Computed values

When an O atom (bonded to 2 Ga and 1 Zn at 1.83 to 1.95 Å) in amorphous InGaZnO4 of low density (5.24 g/cm³) (defect-free, quenched sample 4) is calculated with r2SCAN (remark: such values missed their lab check; a learned potential made the glass), the ¹⁷O QCC (C_Q) is 5.36 MHz and the electric field gradient asymmetry parameter is 0.23.